We ran r2SCAN on an O atom (bonded to 2 Ga and 1 Zn; 3.78 Å from the defect) at interstitial H (charge +1; as a hydroxyl; nearest metals Zn at 2.3 Å, Zn at 2.4 Å, Ga at 2.5 Å, Zn at 2.6 Å and Ga at 2.7 Å) in amorphous mixed oxide of indium, gallium and zinc in the atomic proportions 1:3:6 (remark: such values missed their lab check; a learned potential made the glass) and found that its quadrupole coupling C_Q of ¹⁷O is 5.46 MHz and its field-gradient asymmetry η is 0.55.
We ran LAK on r2SCAN geometries on an O atom (bonded to 1 Ga and 2 Zn; 3.86 Å from the defect) at interstitial H (charge +1; as a hydroxyl; nearest metals Ga at 2.3 Å, Zn at 2.4 Å, Zn at 2.5 Å, Ga at 2.7 Å and Ga at 2.8 Å) in amorphous ternary oxide containing gallium and zinc in a mole ratio of 1 to 1 (remark: such values missed their lab check; a learned potential made the glass) and found that its quadrupole coupling C_Q of ¹⁷O is 4.53 MHz.
When an As vacancy near the interface of In0.5Al0.5As strained in-plane to the In0.5Ga0.5As(001) lattice (6.6 Å into the In0.5Ga0.5As from interface 1, at a site bonded to 2 Ga + 2 In) is calculated with HSE06 (remark: one site in one model), the net spin moment (charge state +2) is 1 μB, the shortest distance across the vacancy, In-In (charge state +2) is 3.88 Å and the largest Hirshfeld spin of one atom, on In (charge state +2) is 0.24 μB.
When an O atom (bonded to 2 Ga and 1 Zn at 1.86 to 2.12 Å) in amorphous ternary oxide containing gallium and zinc in a mole ratio of 2 to 1 (defect-free, quenched sample 7) is calculated with r2SCAN (remark: such values missed their lab check; a learned potential made the glass), the quadrupole coupling C_Q of ¹⁷O is 4.35 MHz and the field-gradient asymmetry η is 0.69.
We ran HSE06 + one-dimensional multiphonon theory on the complex formed by substitutional lithium on the zinc site and an indium vacancy defect in monoclinic InGaZnO4 (space group P2/m) (with its cations ordered, on the In site with 6 O neighbours at a mean 2.19 Å, net spin 1 μB at charge -1 and 2 μB at charge -2, in a metastable form at charge -1) (remark: may be a broken-symmetry spin state; one charge is never the lowest (negative U); the carrier's state changes on the way, so the curve is extrapolated; from an extrapolated curve; such values missed their lab check badly, and real capture can be far faster) and found that its direct multiphonon capture cross-section at 300 K (electron capture at charge -1) is 8.3e-20 cm², its direct multiphonon capture cross-section at 150 K (electron capture at charge -1) is 5.9e-21 cm², its direct multiphonon capture cross-section at 450 K (electron capture at charge -1) is 3.7e-19 cm² and its direct multiphonon capture coefficient at 300 K (electron capture at charge -1) is 1.9e-12 cm³/s.
When the complex formed by substitutional titanium on the silicon site and a nitrogen interstitial defect in 4H-SiC (4H polytype, charge 0, spin 1/2, on the quasi-cubic site of Si, about Cs symmetry, nucleus: Si with 4 C at 1.85 to 1.90 Å, 4.14 Å from the atom with the most spin, mean of 2 alike) is calculated with HSE06 (remark: the isotropic part lacks core polarization), the principal ²⁹Si hyperfine value (smallest in size) is -7.59 MHz, the principal ²⁹Si hyperfine value (middle in size) is -7.76 MHz and the principal ²⁹Si hyperfine value (largest in size) is -12.2 MHz.
We ran HSE06 on host Si-O bond close to the interface of an amorphous La2O3 film on amorphous SiO2 (2.7 Å into the amorphous SiO2 from interface 1, total charge 0, reaction: among the atoms of Si-O + HF, a step that breaks La-F, La-O, La-O, La-O, La-F, O-Si and O-H and forms La-O, La-O, La-O, La-O, La-H, O-H and Si-F) (remark: one path at one site in one model; a more direct path may be much lower; may include a change elsewhere in the stack; the top is that of the reactants' approach, before the bond breaks; not checked against measurements) and found that its forward barrier is 0.91 eV and its reverse barrier is 0.44 eV.
When the oxidative attack of aqueous H2O2, together with HCl, on the Ge–Si bond of the SiGe model cluster GeH2(SiH3)-SiH3 (3 further explicit waters, etchant at 1 mol/L, its parts already together, one-step oxidation) is calculated with ωB97M-V/C-PCM//B3LYP-D4 (remark: this method missed its lab check; ωB97M-V's barriers for Ge and SiGe are far above those from measured etch rates), the log10 of the Eyring rate per bond in s⁻¹ (25 °C, 1 mol/L of preassociated etchant) is -11.6.
We ran r2SCAN with HSE06 band edges on interstitial Ru in InAlP2 (space group P-4m2) (remark: a lower state may be missing) and found that its zero phonon line (electron capture at charge +1) is 1.16 eV, its relaxation energy (electron capture at charge +1) is 0.27 eV, its mean phonon energy (electron capture at charge +1) is 29 meV, its lower bound on the Huang Rhys factor (electron capture at charge +1) is 9.3, its classical barrier to nonradiative capture (electron capture at charge +1) is 0.75 eV and its emission width at 300 K (electron capture at charge +1) is 0.29 eV.
We ran r2SCAN+rVV10//rev-vdW-DF2 on the reaction CCHCHC(O)CCHCHC* → CCHCHCCCHCHC* + O* on Pt(111) (remark: the same calculation in rev-vdW-DF2 missed its lab check) and found that its activation barrier from the adsorbed reactant is 1.57 eV.
We ran HSE06//r2SCAN+rVV10 on HCl-covered tetragonal SrTiO3(001), SrO-terminated, at 5.0 HCl per nm², starting from the bare surface (1.21 nm² cell) (remark: a rebuilt layer, which a real surface needn't reach) and found that its shift of the vacuum level from the unmodified surface (against the potential deep in the slab) is 2.67 eV.
We ran CCSD(T)//ωB97X-D3(BJ) on the gas-phase dissociative electron attachment e⁻ + Ge(OH)(Me-amd) → Ge(Me-amd) + OH⁻ (Me-amd: N,N'-dimethylacetamidinato) (remark: not checked against measurements) and found that its thermochemical threshold energy at 0 K is 2.40 eV.